1. AlTi2Te4 (C2/m): DFT (r2SCAN) magnetization 0.18 T, P(EF) 62 %
2. CrB-type CaSi (Cmcm): DFT (r2SCAN) shear modulus of elasticity 41.7 GPa, Young's modulus 101 GPa, Poisson's ratio ν 0.20, density 2.39 g/cm3, bulk modulus 56.6 GPa, AU 0.14; vs experiment: density = 2.39 g/cm³
3. cubic FeMnNpU (F-43m): DFT (r2SCAN) ratio of absorption cross-section to particle volume for a small sphere suspended in water at wavelengths of 400 to 700 nm 8.7 μm²/μm³, ratio of absorption cross-section to particle volume for a small sphere suspended in water at wavelengths of 700 to 1350 nm 2.3 μm²/μm³
4. TlCaUBr6 (P-31c): r²SCAN+U size of the spin moment per uranium atom with spin-orbit interaction included 2.68 μ_B, total spin magnetic moment with spin-orbit coupling 2.90 μB per formula unit
5. rhombohedral C2CaNiO6 (R-3): r²SCAN+U VB effective density of states at 300 K 1.8e+20 cm⁻³, energy separation to the next valence band of the same spin 0.28 eV, depth of the opposite-spin valence-band top below the VBM 0.45 eV
6. triclinic C12H11Br2NO4 (P-1): r²SCAN with spin–orbit coupling valence-band spin-splitting energy 0.00 meV, valence-band spin-splitting constant 0.00 eV Å, magnitude of the conduction-band spin splitting 0.00 meV, linear spin-splitting coefficient of the conduction band 0.00 eV Å
7. hexagonal CHfInV (P-6m2): DFT (r2SCAN) hafnium 5d occupation number per atom 3.0, vanadium 3d occupation number per atom 3.8, EF-referenced center of mass of the occupied V 3d partial DOS -2.17 eV, indium 5s occupation number per atom 1.1, EF-referenced center of mass of the occupied In 5s partial DOS -5.71 eV, indium 5p occupation number per atom 2.3
8. monoclinic Cr5Se8 (C2/m): DFT (r2SCAN) ⟨q_Bader⟩(Cr) 1.23 e, ⟨q_Bader⟩(Se) -0.77 e
9. triclinic Co5MgNiO12 (P1): r²SCAN+U+rVV10 single-crystal elastic constant C44 20.4 GPa, single-crystal elastic constant C55 20.9 GPa, single-crystal elastic constant C66 128 GPa, single-crystal elastic constant C14 0.0 GPa, single-crystal elastic constant C15 -4.6 GPa, single-crystal elastic constant C16 2.2 GPa
10. tetragonal AgIrPt (P4/nmm): DFT (r2SCAN) interband imaginary permittivity ε″ at 0.5 eV 137, interband imaginary permittivity ε″ at 0.75 eV 91, interband imaginary permittivity ε″ at 1 eV 75, interband imaginary permittivity ε″ at 1.25 eV 62, interband imaginary permittivity ε″ at 1.5 eV 42, interband imaginary permittivity ε″ at 2 eV 28
11. triclinic C13H13ClN2OS (P-1): r²SCAN+rVV10 n-type DOS effective mass 8.8 mₑ, conduction band effective density of states Nc at 300 K 6.6e+20 cm⁻³, ΔE to next CB 0.03 eV, hole effective mass mp* 5.2 mₑ, hole DOS mass mdh 7.1 mₑ, VB effective density of states at 300 K 4.8e+20 cm⁻³
12. monoclinic BaSnTe2 (P2_1/c): r²SCAN+rVV10 E_above_hull 24 meV per atom, cohesion energy 3.85 eV atom⁻¹, density 5.69 g/cm3, ΔEf with SOC -1.166 eV atom⁻¹